| crystal | space group | case | functional | remark | result |
|---|---|---|---|---|---|
| Mo2SSe3 | #2 | - | r²SCAN+rVV10 | without LO-TO splitting | highest optical phonon frequency at Γ 434 1/cm |
| ScRhH6 | #166 | - | HSE06 | - | computed electronic band gap 0.7 eV |
| Sr2GaBiO6 | #12 | same cell size and shape as Sr2AuBiO6 | HSE06 | - | computed electronic band gap 1.8 eV |
| PtAgIn6 | #187 | - | r2SCAN | doubtful: it relaxed to a cell whose proportions differ from the given one's by over 8% | volume per atom 24 Å³ per atom |
| luzonite-type InGa3P4 | #215 | - | GFN1-xTB (tight binding) | - | volume per atom 23 Å³ per atom |
| Na3BaCa2P2Sb | Amm2 | - | PBEsol | - | volume per atom 26 Å³ per atom |
| CdIr2Sn2 | #164 | (0001)-plane biaxial strain: +2% | HSE06 | - | frequency of the lowest Γ-point optical mode (negative values denote imaginary frequencies) 68.49 1/cm |
| Al4N3P | P3m1 | at 3 GPa | HSE06 | - | computed electronic band gap 0.0 eV |
| SrNiAuCd | #160 | - | MACE-MPA-0 (machine-learned potential) | - | frequency of the lowest Γ-point optical mode (negative values denote imaginary frequencies) 63.43 1/cm |
| ZrIrCoAl | F-43m | -1.2% biaxial strain in the (001) plane | PBEsol | without LO-TO splitting | highest optical phonon frequency at Γ 299 1/cm |
| Mg2YN | #166 | - | HSE12+SOC | - | mean density of states in a window of roughly ±0.2 eV centred on EF 0.238 states/eV per atom; average Fermi velocity 4.087 10⁵ m/s |
| Cu2ZrSTe2 | #12 | - | r2SCAN | - | frequency of the lowest Γ-point optical mode (negative values denote imaginary frequencies) 40.91 1/cm; lattice thermal conductivity at 300 K, averaged over x, y and z 2.935 W/(m·K); average κL at 300 K (isotopically pure) 2.952 W/(m·K) |
| ZrTiPd | #129 | (001)-plane biaxial strain: -0.8% | r2SCAN | - | mean density of states in a window of roughly ±0.2 eV centred on EF 0.846 states/eV per atom; strain energy 0.982 meV per atom; mean in-plane stress σ∥ (positive = tensile) -0.661 GPa |
| InBNAs | #160 | - | vdW-DF-C09 | - | mean density of states in a window of roughly ±0.2 eV centred on EF 0.171 states/eV per atom |
| ZrMo3Se2Te6 | #156 | - | rVV10 | - | C33 49.64 GPa; C44 10.98 GPa; νH 0.310 |
| MnIrCoGe | F-43m | at 3 GPa | r2SCAN | without LO-TO splitting | highest optical phonon frequency at Γ 263 1/cm |
| Ti4PdAu | #65 | - | r2SCAN | - | volume per atom 16 Å³ per atom |
| AlInSbBi | #25 | - | PBEsol | - | volume per atom 33 Å³ per atom |
| BaSiCl4F2 | #139 | - | AM05 | doubtful: the cell and its end members may not have kept one structure | energy relative to the composition-weighted average of BaSiF6 and BaSiCl6 in their Fm-3m forms -8.792 meV per atom |
| Sc2O2ClBr | P4mm | - | PBEsol | - | volume per atom 17 Å³ per atom |
| Mn2InAl | #123 | - | PBEsol | without LO-TO splitting | highest optical phonon frequency at Γ 334 1/cm |
| CsSrInBr6 | P312 | - | HSE06+BSE | - | EB of the lowest-lying direct exciton 1.748 eV; photon energy of the first optically allowed exciton resonance 2.732 eV |
| SiSe2O6 | #14 | - | DSH | - | computed electronic band gap 8.0 eV |
| ZrVSi2O7 | C2 | - | r2SCAN | - | largest local magnetic moment (spin contribution) 2.388 μ_B |
| In3BN4 | #215 | - | vdW-DF3-opt2 | - | mean density of states in a window of roughly ±0.2 eV centred on EF 0.049 states/eV per atom |
| CdSrICl3 | #160 | - | PBEsol | - | computed electronic band gap 1.7 eV |
| Ru2Cu | #139 | - | r2SCAN | - | ρ_calc 11.28 g/cm^3; nearest-neighbor distance averaged over all atoms 2.588 angstrom; length of lattice vector a 2.714 angstrom; c-axis length 10.62 angstrom; mean Cu-site bond distance (CN = 12) 2.661 angstrom |
| Ti2Pt2TlSb | I-42d | - | PBEsol | doubtful | electron effective mass 0.79 m₀ |
| L12 TaRh3 | - | -3.6% [110] uniaxial strain | HSE06 | - | computed electronic band gap 0.0 eV |
| Al5BiAs2Se3 | #25 | - | PBEsol | - | directionally averaged hole effective mass (harmonic mean) 0.206 m₀; VRH shear modulus G 21.82 GPa; aggregate Young's modulus Y (VRH) 56.13 GPa; largest normal-mode wavenumber at the simulation cell's Brillouin-zone center 401.7 1/cm; energy relative to the composition-weighted average of Al5As3Se3 and Al5Bi3Se3 in their Pmm2 forms 16.32 meV per atom; νH 0.286 |
| InAl2GaP2Bi2 | Amm2 | - | PBEsol | - | ΔHf -0.1 eV per atom |
| SnZnS2 | #160 | (0001)-plane biaxial strain: +1.5% | rev-vdW-DF2 | - | strain energy 3.585 meV per atom; mean in-plane stress σ∥ (positive = tensile) 1.558 GPa |